Calculated properties

- amorphous oxide of In and Zn in the atomic ratio 1:1, O atom (bonded to 2 In and 2 Zn; to 2 In and 1 Zn without the defect; 2.70 Å from the defect) at an O vacancy with one H 2.2 Å away (charge -1; as H on metal; the missing O was bonded to 2 In and 1 Zn; the metals nearest to the vacant site are Zn at 1.7 Å, In at 1.7 Å, In at 1.9 Å, Zn at 3.1 Å and Zn at 3.5 Å): LAK on r2SCAN geometries (remark: such values missed their lab check; a learned potential made the glass; it may ionize in a larger cell; metals trap two of the electrons, and in HSE06 such forms are almost never as stable as charge +1) NQCC C_Q for ¹⁷O -2.74 MHz
- aqueous Hf–N bond cleavage by H₂O₂ (O–O bond intact) in the Hf(OH)₃-NHHf(OH)₃ cluster model of an oxidized hafnium nitride surface, 3 added explicit waters, c(etchant) = 1 mol/L, via initial addition of the new group to the metal: ωB97M-V/SMD//B3LYP-D4 (remark: this method missed its lab check; the metal has fewer neighbors than in many solids, so may react far more easily than its film; the metal may hold too few waters; ωB97M-V's barriers on metals are below measured ones; forms with a further bridge, which can be much lower, were left out) continuum solvation component of the Gibbs free energy barrier at 25 °C -16.7 kJ/mol, zero-point vibrational energy (ZPVE) contribution to the Gibbs energy of activation at 25 °C -0.2 kJ/mol, thermal enthalpy contribution to the Gibbs free energy of activation at 25 °C -0.7 kJ/mol, −TΔS‡ at 25 °C 0.3 kJ/mol
- Si vacancy near the HfO₂/Si(001) interface, 1.6 Å into the Si from interface 2, the lower (001) face of Si against HfO2, at a site bonded to 4 Si: HSE06 (remark: one site in one model; a metastable level; a nearby site is lower; a lower state of another sort isn't counted; includes a wider rearrangement of the stack; not converged with the cell's size; a charge may be bound only by the small cell; this method missed its lab check) thermodynamic transition level ε(0/-1) relative to the Si valence band maximum 0.37 eV, separation of the Si conduction-band bottom from the 0/-1 charge-state transition level, E_CBM − ε 0.76 eV, Fermi level above the amorphous HfO₂ VBM at which charge states 0 and -1 have equal formation energy 3.22 eV, EC − Et (0/-1, a-HfO₂) 2.34 eV
- near-interface H interstitial at coherently strained Al₀.₅Ga₀.₅N on GaN(0001), GaN side of interface 1 ((0001) Ga face, adjoining Al₀.₅Ga₀.₅N), distance 2.7 Å, bonded neighbors 1 N for charge +1 and 3 Ga for charge -1: r2SCAN (remark: one site in one model; its depth differs with its charge; the same calculation in HSE06 missed its lab check) defect transition level (+1/-1) above EV of GaN 2.28 eV
- the reaction Ni(EtCp)2(g) + 14 HCOOH(g) → Ni(s) + 28 CO(g) + 23 H2(g): RPBE//rev-vdW-DF2 (remark: this method missed its lab check, putting depositions too far uphill) reaction energy (electronic) 29.21 eV, reaction free energy ΔG(T = 200 °C, pi = 1 bar for each gas) -0.50 eV, reaction free energy ΔG(T = 300 °C, pi = 1 bar for each gas) -5.44 eV, reaction free energy ΔG(T = 400 °C, pi = 1 bar for each gas) -10.41 eV
- bare monoclinic HfO2(001), ordered monolayer of the carboxylic acid C13H10O2 (R-COOH → RCOO* + H*, R = biphenyl-4-yl, H* on a surface anion): r2SCAN+rVV10 on rev-vdW-DF2 geometries (remark: this kind of calculation missed its lab check; at one density or more, includes a rearrangement of the surface) molecular surface concentration (2.53 or 3.79, whichever has the lower energy per molecule) 2.53 molecules/nm²
- amorphous In2O3, O atom (bonded to 4 In; 2.82 Å from the defect) at an O vacancy holding one H (charge +1; as H on metal; the missing O was bonded to 4 In; nearest metals In at 2.0 Å, In at 2.4 Å, In at 2.5 Å, In at 2.6 Å and In at 3.4 Å): r2SCAN (remark: not checked against measurements; a learned potential made the glass; without the cell's charged background, about 0.2 eV higher per unit of positive charge; with the core hole its sign may differ) O 1s BE shift (initial state only) vs. mean O BE of the defect-free film 0.26 eV, initial-state contribution to the O 1s binding energy shift, referenced to the same atom with no defect present 0.19 eV
- gaseous Cr(C6H6)(CO)3, name: (benzene)tricarbonylchromium: B2GP-PLYP-D3(BJ)//ωB97X-D3(BJ) (remark: not checked against measurements; the double hybrid and the other functionals disagree; spin-contaminated; the ion is at best metastable) vertical detachment energy of the anion -0.06 eV
- additional indium atom in the amorphous TiB₂ matrix, relaxed from the largest voids, site-averaged: r2SCAN (remark: this method missed its lab check; a learned potential made the glass; an estimate, as the glass settled further at some sites; some hops end in hardly any well; the glass settled further at some sites; single hops understate the barrier to diffusion) insertion energy at the transition state of the easiest hop, with respect to bulk In 4.63 eV
- initially bare α-Al2O3(1-102), after adsorbing 8.2 HF per nm², removal of one surface atom as AlF3(g), 1.22 nm² cell: rev-vdW-DF2//r2SCAN+rVV10 (remark: not checked against measurements; an upper bound) lowest removal energy found among the sites, with any ligands supplied by the surface 4.60 eV
- Mo at the Si site near the interface of a-SiO₂ on ML MoS₂, 6.9 Å into the amorphous SiO2 from interface 2, at a site bonded to 4 O, Fermi level at the VBM of monolayer MoS2, against bcc Mo and Si: r2SCAN+rVV10 (remark: one site in one model; includes a wider rearrangement of the stack; not checked against measurements) defect formation energy in charge state -1 7.94 eV
- Cl on N's site beside Cl on N's site in free-standing monolayer h-BN: r2SCAN+rVV10 (remark: the conduction band edge is a weakly bound state; such values missed their lab check) (+1/0) charge transition level below the CBM 5.69 eV
- rutile SnO₂, substitutional carbon impurity at the oxygen site (C(O)), net magnetization 1 μB (q = +5), 0 μB (q = +4), metastable geometry for q = +4: r2SCAN (remark: it has rearranged away from the named sites; one charge is never the lowest (negative U); the same atoms are lower as another defect; an unsure charge correction; this method missed its lab check) (+5/+4) charge transition level above the VBM 0.36 eV, (+5/+4) charge transition level below the CBM 1.41 eV
- Al₇BN₈ (Cm), substitutional manganese impurity at the boron site (Mn(B)), ordered alloy: DD-RSH-CAM distance between Mn and its nearest neighbor N in the +2 charge state 1.91 Å, Δr(Mn) from the lattice site, q = +2 0.12 Å, distance between Mn and its nearest neighbor N in the +1 charge state 1.95 Å, Δr(Mn) from the lattice site, q = +1 0.15 Å, distance between Mn and its nearest neighbor N in the 0 charge state 1.94 Å, Δr(Mn) from the lattice site, q = 0 0.11 Å
- Mo₂C (Pbcn), Ca solute, chemical potentials bounded by the elemental phases or spontaneous vacancy formation, competing compounds not considered: RPBE on r2SCAN geometries (remark: the same calculation in r2SCAN missed its lab check) activation energy for Mo-vacancy-mediated diffusion at equilibrium under Mo-rich conditions, referenced to the most stable site 4.85 eV, activation energy for Mo-vacancy-mediated diffusion at equilibrium under C-rich conditions, referenced to the most stable site 4.57 eV
- one Ge interstitial in organosilicate glass (SiCOH) with one CH3 per Si, q = +2, EF = Eg/2 above the VBM, average of the lowest-energy sites of all cells: DD-PBE0 on r2SCAN geometries (remark: not checked against measurements; the glass is a bond-switching model) solution energy referenced to the isolated Ge atom 0.42 eV